Computed values

Within r2SCAN, LiMg4Cd2Ga (space group I4/mcm) is found to have a minimum plasma frequency over polarization directions of 4.95 eV and a principal plasma energy ratio ħω_p,mid/ħω_p,max of 0.76.
Mg4Pd5Sn4 (space group P-43m) (wavelength: 633, thickness: 10) was studied in PBEsol, where its minimum plasma frequency over polarization directions equals 5.98 eV, its principal plasma energy ratio ħω_p,mid/ħω_p,max equals 1, its photon-energy span of the optically clear window above the lowest-lying plasmon mode equals 0.00 eV, its 633 nm reflectivity equals 82 %, its plasmonic quality factor −ε1/ε2 at 633 nm equals 2.93 and its CIELAB lightness equals 78.
In4NbS2 (space group P-3m1, #164) (wavelength: 633, thickness: 10) was studied in r2SCAN+rVV10, where its minimum plasma frequency over polarization directions equals 1.78 eV, its principal plasma energy ratio ħω_p,mid/ħω_p,max equals 1, its 633 nm reflectivity equals 79 %, its plasmonic quality factor −ε1/ε2 at 633 nm equals 1.47, its CIELAB lightness equals 89 and its a* equals 1.
Within r2SCAN+rVV10, HgSiN (space group P-3m1, #164) (wavelength: 633, thickness: 10) is found to have a minimum plasma frequency over polarization directions of 1.00 eV, a principal plasma energy ratio ħω_p,mid/ħω_p,max of 1, a photon-energy span of the optically clear window above the lowest-lying plasmon mode of 0.00 eV, a 633 nm reflectivity of 63 %, a plasmonic quality factor −ε1/ε2 at 633 nm of 1.99 and a CIELAB lightness of 83.
ordered MgHf0.5Zr1.5N3 (space group C2/m, #12) was studied in r2SCAN, where its minimum plasma frequency over polarization directions equals 4.75 eV, its principal plasma energy ratio ħω_p,mid/ħω_p,max equals 0.99, its fraction of incident solar radiation absorbed by a flat surface equals 50 %, its luminous transmittance in daylight (200 nm film) equals 10 %, its plasmonic quality factor −ε1/ε2 at 555 nm equals 0.00 and its 555 nm reflectivity equals 8 %.
Bi8Ba7O24 (space group R32, #155) was studied in r2SCAN, where its minimum plasma frequency over polarization directions equals 2.63 eV, its principal plasma energy ratio ħω_p,mid/ħω_p,max equals 1, its fraction of incident solar radiation absorbed by a flat surface equals 66 %, its luminous transmittance in daylight (10 nm film) equals 86 %, its plasmonic quality factor −ε1/ε2 at 633 nm equals 0.00 and its 633 nm reflectivity equals 6 %.
Within r2SCAN, spinel Zr2MgS4 is found to have a minimum plasma frequency over polarization directions of 3.20 eV, a principal plasma energy ratio ħω_p,mid/ħω_p,max of 1, a fraction of incident solar radiation absorbed by a flat surface of 61 %, a luminous transmittance in daylight (10 nm film) of 91 %, a plasmonic quality factor −ε1/ε2 at 633 nm of 0.00 and a 633 nm reflectivity of 5 %.
Nb4Ca2SrNaO12 (space group Pm, #6) was studied in r2SCAN, where its minimum plasma frequency over polarization directions equals 3.80 eV, its principal plasma energy ratio ħω_p,mid/ħω_p,max equals 0.99, its fraction of incident solar radiation absorbed by a flat surface equals 51 %, its luminous transmittance in daylight (10 nm film) equals 96 %, its plasmonic quality factor −ε1/ε2 at 633 nm equals 0.09 and its 633 nm reflectivity equals 22 %.
Y5GeTe4 (space group I4/m) was studied in r2SCAN+rVV10, where its minimum plasma frequency over polarization directions equals 3.93 eV, its principal plasma energy ratio ħω_p,mid/ħω_p,max equals 0.87, its fraction of incident solar radiation absorbed by a flat surface equals 58 %, its luminous transmittance in daylight (10 nm film) equals 51 %, its plasmonic quality factor −ε1/ε2 at 633 nm equals 0.00 and its 633 nm reflectivity equals 26 %.
Rb4Cs2O (space group I4/mmm, #139) was studied in r2SCAN, where its minimum plasma frequency over polarization directions equals 2.11 eV, its principal plasma energy ratio ħω_p,mid/ħω_p,max equals 0.83, its fraction of incident solar radiation absorbed by a flat surface equals 44 %, its luminous transmittance in daylight (10 nm film) equals 91 %, its plasmonic quality factor −ε1/ε2 at 633 nm equals 1.06 and its 633 nm reflectivity equals 47 %.
Li3MgHf8Zr4N16 (space group P4/mmm) was studied in r2SCAN, where its minimum plasma frequency over polarization directions equals 2.86 eV, its principal plasma energy ratio ħω_p,mid/ħω_p,max equals 1, its fraction of incident solar radiation absorbed by a flat surface equals 46 %, its luminous transmittance in daylight (10 nm film) equals 80 %, its plasmonic quality factor −ε1/ε2 at 633 nm equals 0.00 and its 633 nm reflectivity equals 42 %.
Ba3NTe (space group Pm-3m, #221) was studied in r2SCAN+rVV10, where its minimum plasma frequency over polarization directions equals 3.47 eV, its principal plasma energy ratio ħω_p,mid/ħω_p,max equals 1, its fraction of incident solar radiation absorbed by a flat surface equals 65 %, its luminous transmittance in daylight (200 nm film) equals 12 %, its plasmonic quality factor −ε1/ε2 at 555 nm equals 0.00 and its 555 nm reflectivity equals 7 %.
SnIn3O6 (space group Ibca, #73) was studied in r2SCAN, where its minimum plasma frequency over polarization directions equals 3.01 eV, its principal plasma energy ratio ħω_p,mid/ħω_p,max equals 1, its fraction of incident solar radiation absorbed by a flat surface equals 64 %, its luminous transmittance in daylight (10 nm film) equals 95 %, its plasmonic quality factor −ε1/ε2 at 633 nm equals 0.00 and its 633 nm reflectivity equals 3 %.
Within r2SCAN, Mo2W2TlNa2O12 (space group P-4m2, #115) is found to have a minimum plasma frequency over polarization directions of 4.68 eV, a principal plasma energy ratio ħω_p,mid/ħω_p,max of 1, a fraction of incident solar radiation absorbed by a flat surface of 50 %, a luminous transmittance in daylight (200 nm film) of 7 %, a plasmonic quality factor −ε1/ε2 at 555 nm of 0.00 and a 555 nm reflectivity of 12 %.
Ho8Bi3O8Te (space group P4/mmm) was studied in r2SCAN, where its minimum plasma frequency over polarization directions equals 0.01 eV, its principal plasma energy ratio ħω_p,mid/ħω_p,max equals 1, its fraction of incident solar radiation absorbed by a flat surface equals 52 %, its luminous transmittance in daylight (10 nm film) equals 94 %, its plasmonic quality factor −ε1/ε2 at 633 nm equals 0.00 and its 633 nm reflectivity equals 47 %.
Within r2SCAN, La3PS2 (space group Immm, #71) is found to have a minimum plasma frequency over polarization directions of 4.49 eV, a principal plasma energy ratio ħω_p,mid/ħω_p,max of 0.94, a fraction of incident solar radiation absorbed by a flat surface of 50 %, a luminous transmittance in daylight (10 nm film) of 79 %, a plasmonic quality factor −ε1/ε2 at 633 nm of 0.00 and a 633 nm reflectivity of 6 %.